compound & symmetry & case & method & remark & calculated band gap [eV] & experiment \\
\hline
Ir1 Pt1 & #141 & - & r²SCAN & - & 0.0 & - \\
lead sulphide & #38 & ε$_{biax}$ = +1.5% in the (001) plane, all other strains zero & sX-LDA & - & 0.5 & unstrained PbS (phase not stated): band gap = 0.41 eV (direct, bulk) \\
La2MnRu3As4 & P-4m2 & on the lattice of La2MnCo3As4 & SOGGA & - & 0.0 & - \\
Ba2 Pb1 S3 & #164 & P$\bar{3}$m1-type order, 33% pairs of dissimilar atoms & HSE06 & - & 2.8 & - \\
rock-salt chromium monocarbide & - & (001) plane strained biaxially by -3% & AM05 & - & 0.0 & - \\
ordered Sc$_{2}$Te$_{0.75}$Se$_{0.25}$ & #38 & - & HISS & - & 0.0 & - \\
C$_{10}$H$_{8}$N$_{2}$S$_{2}$ & #14 & pressure: 6 GPa & DSH & - & 3.9 & - \\
Ba2 Ca1 S1 Se3 Sr1 & #6 & - & N12 & - & 2.0 & - \\
Mn6ZnSn & P-6m2 & - & PBEsol & not the ground state & 0.0 & - \\
Ag3 Sr1 & #62 & - & LDA & - & 0.0 & - \\
In2Al6Sb5As3 & P3m1 & - & r²SCAN & doubtful: the gap is so narrow that the bands may be crossed or inverted & 0.1 & - \\
Al2 O9 Ti1 Y3 & #164 & - & r²SCAN & - & 0.0 & - \\